compound	space group	method	computed band gap [eV]
MgIn2Te4	I4/m	M08-HX	3.63
GaMoAs	P4/nmm	HSE06	0.00